When Al1 In1 Mg1 O4(11-20) surface (R3m) (4.9 Å thin film) is calculated with DFT-PBEsol, the electron affinity (EA) is 3.9 eV.
We ran DFT-HSE06 on ordered Hf0.5Zr0.5O2 (P21/m) and found that its calculated smallest direct gap is 6.018 eV.
When Al2 As1 Bi1(11-20) surface (R3m) (8.6 Å thin film) is calculated with DFT-r2SCAN, the calculated smallest direct gap is 1.428 eV.
We ran DFT-PBE on In1 N2 Y1(100) surface (P4/nmm) (6.9 Å thin film) and found that its ionization potential (IP) is 3.9 eV.
We ran MACE-MPA-0 (machine-learned potential) on Bi1 Na2 O4 Sb1(100) surface (C2) (5.9 Å thin film) and found that its specific surface energy is 0.4 J/m².
We ran rev-vdW-DF2 on SbGa2AlP4 (C2) and found that its DOS within ~0.4 eV of E_F is 0.177 states/eV per atom.
We ran DFT-PBE on C2 Pb1 Si1(11-20) surface (R3m) (5.1 Å thin film) and found that its specific surface energy is 0.9 J/m².
When the Cl_O defect (next to 1 Zr) in PZT 50/50 (Pb2ZrTiO6) (P4mm) (sublattice concentration 1/18) is calculated with DFT-PBEsol (remark: doubtful), the net spin magnetization integrated over the cell is 0.222 μ_B and the highest spin moment of any atom is 0.058 μ_B.